Calculated properties

Task: estimate the MACE-MPA-0 (machine-learned potential) result for VPF (Cmmm) (remark: not the ground state; doubtful: it relaxed to a cell whose proportions differ from the given one's by over 8%).
Answer: average volume per atom 16.6 Å³/atom

Q: What does PBE+D3(BJ) give for In3Al4P3As4 (R3m) (pressurized to 4.5 GPa)?
A: The average volume per atom is 22.9 Å³/atom.

Q: What does PBE give for Ga3PAs2 (Cc)?
A: The average volume per atom is 22.7 Å³/atom.

Q: What does PET-OMat-S (machine-learned potential) give for ordered MnS0.5Te0.5 (R-3m) (uniaxial strain ε = +1.2% along [0001])?
A: The average volume per atom is 19.2 Å³/atom.

Task: estimate the rSCAN result for WTiO4 (I-4m2).
Answer: average volume per atom 10.9 Å³/atom

Task: estimate the PBE+U result for NaCoNbO4 (P4_322).
Answer: average volume per atom 12.6 Å³/atom

Task: estimate the PET-OMat-S (machine-learned potential) result for Pt3NiAl4 (R3).
Answer: average volume per atom 14.3 Å³/atom

Q: What does r2SCAN give for Ta5W2C7 (R-3m)?
A: The average volume per atom is 10.9 Å³/atom.